Calculated properties

1L MoS₂ with 8.6 O_S substitutions per nm², recoil ejection of MoO from the surface, single trajectory, E_recoil = 18.8 eV, MoO with its bridging ligands kicked collectively along the outward normal, 3 Mo–S + 2 Mo–O + 2 O–Mo bonds to the surface, Mo depth 1.63 Å below the top atom, cell area 1.40 nm², 0 K
functional: r²SCAN molecular dynamics
normal kinetic energy of MoO at 86.98 fs: 4.05 eV
normal kinetic energy of MoO at 107.1 fs: 2.92 eV
normal kinetic energy of MoO at 129.14 fs: 2.64 eV
normal kinetic energy of MoO at 153.56 fs: 2.31 eV
normal kinetic energy of MoO at 179.08 fs: 2.14 eV
normal kinetic energy of MoO at 206.17 fs: 1.99 eV

copper (Fm3̄m), (111) cleavage with Ag replacing Cu atoms at the fracture plane, silver sheet concentration 2.01/nm², equivalent to 1 in every 9 primitive planar cells, neutral supercell, split at an interlayer distance of 2.06 Å
functional: r²SCAN
traction at a rigid opening displacement of 0.25 Å: 17.7 GPa
traction at a rigid opening displacement of 0.45 Å: 21.1 GPa
traction at a rigid opening displacement of 0.65 Å: 20.2 GPa
traction at a rigid opening displacement of 0.9 Å: 16.8 GPa
traction at a rigid opening displacement of 1.4 Å: 10.1 GPa
traction at a rigid opening displacement of 2.2 Å: 3.87 GPa

pristine Mo(110), C atom (bonded to 2 H and 2 C; C-C 1.53 to 1.54 Å) of intact adsorbed BuPO3H2, adsorbed at an areal density of 0.65/nm²
functional: r²SCAN ΔSCF on r²SCAN+rVV10 geometries
remark: not checked against measurements
core-level C 1s binding-energy shift (relative to C bonded to 2 H and 2 C in gaseous BuPO3H2, 1.52 and 1.53 Å from its heavy neighbours, after adding the adsorbate-free surface's work function): -0.31 eV
initial-state part of the C 1s shift (relative to C bonded to 2 H and 2 C in gaseous BuPO3H2, 1.52 and 1.53 Å from its heavy neighbours, after adding the adsorbate-free surface's work function): 1.23 eV
final-state (screening) part of the C 1s shift (relative to C bonded to 2 H and 2 C in gaseous BuPO3H2, 1.52 and 1.53 Å from its heavy neighbours, after adding the adsorbate-free surface's work function): -1.54 eV

bare Ir(111), band of the C-C stretch of CH3 bonded to C (mixed with the bend of CH bonded to two C and Ru; one mode per cell) at the reacting site after the step Ru(EtCp)2 → C14H17Ru* + H* (Ru(EtCp)2 dissociates at a C-H bond of an ethyl's CH3), 1.0 nm² cell
functional: GGA-PBEsol
remark: the product may have lower forms
average bond length for the stretching mode: 1.526 angstrom

hydroxylated m-HfO₂(1̄11) with 2.3 terminal and 2.3 bridging OH groups per nm², reaction O-H* + Mn(iPr-amd)2 → O-Mn(iPr-amd)* + HiPr-amd (first ligand exchange; iPr-amd = N,N'-diisopropylacetamidinato), 1.31 nm² surface cell
functional: rev-vdW-DF2//r²SCAN+rVV10
remark: not checked against measurements
energy of adsorption before reaction, with negative values for bound states: -1.45 eV
E(separated products) − E(separated reactants): -0.86 eV
energy change from the separated reactants to the separated products, at the energetically preferred site found: -0.88 eV
E_rxn with the gaseous product still adsorbed, relative to the separated reactants: -1.64 eV
product desorption energy: 0.78 eV

transition state for gas-phase ligand exchange between SiBr₄ and In(CH₃)₃ to give SiBr₃CH₃ and In(CH₃)₂Br, on the singlet potential energy surface
functional: ωB97X-D3(BJ)
Si-Br distance (breaking bond): 2.28 angstrom
bond order (Mayer) of the Si–Br bond undergoing cleavage: 0.98
In-C distance (breaking bond): 2.27 angstrom
bond order (Mayer) of the In–C bond undergoing cleavage: 0.63
Si-C distance (forming bond): 2.50 angstrom
Mayer bond order of the forming Si-C bond: 0.44

amorphous oxide of In and Zn in the atomic ratio 1:2, O atom (bonded to 1 In and 3 Zn; to 1 In and 2 Zn without the defect; 3.61 Å from the defect) at an O vacancy with two H 4.1 and 4.2 Å away (charge 0; as two H on metals; the missing O was bonded to 4 In; the metals nearest to the vacant site are In at 2.3 Å, In at 2.6 Å, In at 2.6 Å, In at 2.8 Å and Zn at 3.0 Å)
functional: HSE06 on r²SCAN geometries
remark: such values missed their lab check; a learned potential made the glass
electric quadrupole coupling constant C_Q of the O-17 nucleus: -1.33 MHz

a-In–Ga–Zn–O with cation ratio In:Ga:Zn = 3:1:1, O atom (bonded to 2 In and 1 Ga; 2.89 Å from the defect) at an O vacancy (charge +2; the missing O was bonded to 4 In; nearest metals In at 2.2 Å, In at 2.5 Å, In at 2.6 Å, In at 2.7 Å and In at 3.1 Å)
functional: r²SCAN
remark: not checked against measurements; a learned potential made the glass; without the cell's charged background, about 0.2 eV higher per unit of positive charge; with the core hole its sign may differ
O 1s XPS binding energy shift (initial-state approximation) referenced to the mean of all O sites in the defect-free film: 0.38 eV
initial-state O 1s core-level binding energy shift relative to the same atom in the defect-free structure: 0.47 eV

MgZnO₂(Pmc21):Ge_Zn 12.5%, 2.6×10²¹ cm⁻³, ordered-alloy crystal, periodically repeated neutral dopant, fixed undoped r2SCAN cell, mirror-only (m) site, no spin–orbit coupling
functional: HSE06 on r²SCAN geometries
remark: not checked against measurements; the host is distorted throughout the cell; another form is close in energy, and other methods may prefer it; the conduction band edge is ill-defined
ΔEC on doping, lowest sublevel of the split edge: -2.418 eV
spectral weight of the lowest level of the split conduction band edge: 35 %
energy shift on doping of the second-lowest component of the split conduction band minimum: 0.875 eV
spectral weight of the second-lowest sublevel of the split CBM: 59 %

carbon (Fd3̄m), In at a substitutional site (In(C)), spin magnetic moments of 2 and 1 μB in charge states +1 and 0, respectively
functional: HISS
ΔQ in the one-dimensional configuration coordinate diagram (+1/0): 0.58 amu^½ Å
max. atomic displacement, +1/0: 0.04 angstrom

vacancy on the Si site near the SiO₂-on-4H-SiC(11̄00) interface, site coordinated to 4 C in the 4H-SiC layer, at a distance of 5.6 Å from interface 2
functional: HSE
remark: one site in one model; a metastable level; the defect moves or rebonds away from this site; this method missed its lab check
0/-1 trap level above the valence band edge of amorphous SiO₂: 4.54 eV
depth of the (0/-1) defect level below the conduction band edge of amorphous SiO₂: 2.93 eV

clean TiO₂ anatase (101), reaction Ti(OiPr)4 → Ti(OiPr)3* + OiPr* (dissociative adsorption), 1.16 nm² surface cell
functional: ωB97M-V//r²SCAN+rVV10
remark: r2SCAN+rVV10 missed its lab check on barriers; a higher saddle may lie on the way; crowded by its periodic images; the saddle covers only a later part of the step; the saddle covers only part of the step
backward reaction barrier: 0.21 eV

amorphous oxide of In and Zn in the atomic ratio 5:1, mean spectrum of 8 random O atoms, defect-free, melt-quenched sample 3, broadened by 1 eV, energy scale aligned to the experimental peak of ZnO
functional: LAK with a full core hole on r²SCAN geometries
remark: not checked against measurements; a learned potential made the glass
cross section at the 1st of 2 maxima in the O K-edge NEXAFS spectrum: 0.90 Mb
O K-edge XANES peak height (absolute cross section, 2nd of 2 peaks): 0.68 Mb

a-In–Ga–Zn–O with cation ratio In:Ga:Zn = 2:1:3, O atom (bonded to 1 Ga and 3 Zn; 3.88 Å from the defect) at interstitial H (charge -1; as a hydroxyl; nearest metals Zn at 2.4 Å, Zn at 2.5 Å, Ga at 2.5 Å, In at 2.8 Å and Ga at 3.0 Å)
functional: LAK on r²SCAN geometries
remark: such values missed their lab check; a learned potential made the glass; metals trap two of the electrons, and in HSE06 such forms are almost never as stable as charge +1; includes a lasting rearrangement of the glass
electric quadrupole coupling constant C_Q of the O-17 nucleus: -1.92 MHz

bare rutile SnO2(110), ordered monolayer of the amine C10H6F17N (R-NH2 → RNH2*, R = 1H,1H,2H,2H-perfluorodecyl)
functional: optB88-vdW on rev-vdW-DF2 geometries
remark: this kind of calculation missed its lab check; sensitive to the slab's thickness
most stable coverage by energy per molecule (among 1.86, 2.33 and 3.11): 2.33 molecules/nm²

hydrogen-free a-SiOC containing 9 at.% carbon (Si₄₂C₁₀O₆₄ cell), reaction Si-O + HBr → Si-Br + H-O of one molecule with one Si-O bond, scissile bond of 1.67 Å chosen to give a low-energy product, attacked Si center 4-fold coordinated by O, departing O 2-fold by Si with a bond angle of 133°
functional: r²SCAN+rVV10
remark: this method missed its lab check on reaction energies; the glass is a bond-switching model
product-state energy with the free molecule plus empty glass as the zero of energy (negative = more stable): -1.04 eV

monoclinic zirconium(IV) oxide, Mg replacing Zr (Mg(Zr)), spin magnetic moments of 0 and 1 μB in charge states 0 and -1, respectively
functional: DD-r²SCAN
remark: one charge is never the lowest (negative U); such values missed their lab check
relaxation energy in charge state -1, from the equilibrium geometry of charge state 0: 4.05 eV

niobium trialuminide (I4/mmm), S interstitial migration, at the highest saddle for in-plane diffusion in (001), S coordinated by 4 Al and 2 Nb, host Al displaced off lattice sites
functional: r²SCAN
lower local-mode energy ħω_⊥ of sulfur transverse to the path (frozen host): 39 meV
ħω of S (stiffer of two modes perpendicular to the path, fixed host): 65 meV

bare θ-TaN(0001), ending in Ta, C atom (in C2H3O; bonded to 3 H and C) of reacted acetic acid (split into C2H3O (on Ta), O (on Ta) and H (on Ta)), adsorbed at an areal density of 1.12/nm²
functional: r²SCAN on r²SCAN+rVV10 geometries
remark: the surface is metastable, as it has a lower form; other products may be lower
initial-state Bader charge of C (no core hole): 0.01 e
final-state Bader charge of C, including the core-hole charge: -1.09 e
adsorbate's uptake of Bader electrons in response to core ionisation (overstates the charge transfer): 0.55

Mo3Si (Pm-3n), dissolved Ca, rich limits set by the pure elements or spontaneous vacancies, ignoring other compounds
functional: PBEsol on r²SCAN geometries
remark: the same calculation in r2SCAN missed its lab check
Mo-rich equilibrium activation enthalpy of diffusion via V_Mo, with its most stable site as the zero of energy: 4.98 eV
equilibrium Ea for Mo-vacancy-assisted diffusion from the ground-state site, Si-rich: 4.49 eV

reaction CH₃OH* + F* → CH₃O* + HF* on the Pt(111) surface
functional: r²SCAN+rVV10//rev-vdW-DF2
remark: not checked against measurements
reaction energy at infinite separation of the adsorbed species: -0.02 eV

amorphous oxide of In and Ga in the atomic ratio 1:1, O atom (neighbours In at 2.07 Å (which has 6 O), In at 2.08 Å (6 O), In at 2.11 Å (6 O)), defect-free, melt-quenched sample 7, broadened by 1 eV, energy scale aligned to the experimental peak of ZnO
functional: r²SCAN with half a core hole
remark: not checked against measurements; a learned potential made the glass
cross section at the 1st of 3 maxima in the O K-edge NEXAFS spectrum: 0.80 Mb
O K-edge XANES peak height (absolute cross section, 2nd of 3 peaks): 0.98 Mb
O K-edge XAS peak height (absolute cross section, 3rd of 3 peaks): 0.54 Mb

w-Zn₀.₆₇Mg₀.₃₃O with 12.5% Sc and 6.25% compensating vacancies on the cation sublattice, fully relaxed, single Zn₂₃Mg₁₆Sc₆O₄₈ SQS
functional: r²SCAN
remark: not checked against measurements
ε11^S (static, ⊥ c): 7.63
static dielectric constant parallel to c at constant strain, ε∥^S: 11.20

MgF2(110), ligand transfer F* + B(CH3)3 → CH3* + BF(CH3)2, which hands CH3 to a top Mg atom (originally bonded to 5 F), 1.58 nm² cell
functional: transition-state theory on r²SCAN+rVV10
remark: this method missed its lab check on barriers; a lower path may exist; the products lie above the transition state
log10 of the surface reaction rate constant in s⁻¹ at 150 °C, from the adsorbed state: -12.6
log10 of the surface reaction rate constant in s⁻¹ at 250 °C, from the adsorbed state: -7.7
log10 of the surface reaction rate constant in s⁻¹ at 350 °C, from the adsorbed state: -4.3

GaF₃(011̄2) with a single GaF₃ unit added, reaction Ga* + F* + SiI4(g) → GaI* + SiFI3(g) at the added Ga atom (originally bonded to 6 F), 2.01 nm² surface cell
functional: r²SCAN+rVV10
remark: not checked against measurements
ligand uptake energy (negative = exothermic): -1.05 eV

V_O–H complex near the a-Al₂O₃/a-SiO₂ interface, distance from interface 2 into the amorphous Al₂O₃: 1.2 Å
functional: HSE
remark: one site in one model; a lower structure may be missing; not checked against measurements
ΔE of the passivation reaction with H₂ molecules as reference, EF = midgap of a-Al₂O₃ (ΔE < 0 exothermic): -0.29 eV

perovskite-phase BaZrO₃ with 1 gallium and 1 niobium co-substituted for zirconium in every 8 formula units, lowest-energy config. found, stress = 0, SG C2/m, pseudocubic a ≤ b ≤ c
functional: LDA
remark: not checked against measurements
a-axis lattice constant: 4.105 angstrom
unit cell parameter b: 4.105 angstrom
length of lattice vector c: 4.119 angstrom
V/Z: 69.41 Å³
average bond angle at the anions bridging octahedra: 172.6 degrees
maximum absolute deviation of the lattice angles α, β, γ from 90°: 0.1 degrees

titanium diboride (P6/mmm), vanadium replacing Ti, chemical potentials bounded by the elemental phases or spontaneous vacancy formation, competing compounds not considered
functional: RPBE on r²SCAN geometries
remark: not checked against measurements; may not be converged with the cell's size
V impurity formation energy in the Ti-rich limit, referenced to bulk V: 0.97 eV
V impurity formation energy in the B-rich limit, referenced to bulk V: -2.13 eV

hafnium zirconate (Pc), Mg–vacancy defect pair (Mg(Hf)–V(O)), ordered alloy, lowest-energy configuration for each charge state
functional: DD-r²SCAN
remark: a doubtful electronic state; not checked against measurements
defect relaxation volume in charge state -1 at EF = E_VBM: 0.6 Å³
relaxation volume for q = -1, EF at the CBM: -1.6 Å³

[Zr(C₂H₃O₂)(OH)₂(H₂O)₅]⁺ in aqueous solution, dodecahedral, singlet, ligand bound by 1 carboxyl O; ligand, in any protonation state: acetate
functional: B3LYP-D4/C-PCM with no outer waters
highest harmonic frequency: 3830 cm-1

a-In–Ga–Zn–O with cation ratio In:Ga:Zn = 2:3:1, In atom (bonded to 5 O; 2.76 Å from the defect) at an O vacancy with one H 2.5 Å away (charge -1; as H on metal; the missing O was bonded to 2 In, 1 Ga and 1 Zn; the metals nearest to the vacant site are In at 1.6 Å, Ga at 1.7 Å, Zn at 2.3 Å, In at 2.6 Å and In at 3.5 Å)
functional: r²SCAN
remark: not checked against measurements; a learned potential made the glass; metals trap two of the electrons, and in HSE06 such forms are almost never as stable as charge +1; without the cell's charged background, about 0.2 eV higher per unit of positive charge; with the core hole its sign may differ
In 1s XPS binding energy shift (initial-state approximation) referenced to the mean of all In sites in the defect-free film: 0.33 eV
initial-state In 1s core-level binding energy shift relative to the same atom in the defect-free structure: 0.36 eV

hydroxyl-terminated MgO(111) with 13.1 bridging OH groups per square nanometer, Cl atom (no bond to the surface; accepting 3 H bonds from O; one of 2 alike) of reacted SiH2Cl2 (split into SiH2 (on O) and 2 × Cl (with no bond to the surface)), adsorbed at an areal density of 1.09/nm²
functional: r²SCAN+rVV10
remark: other products may be lower
shortest H···acceptor distance among hydrogen bonds accepted from O: 1.72 angstrom
height along the surface normal, measured from the adsorbate-free slab's topmost heavy atom: 2.5 angstrom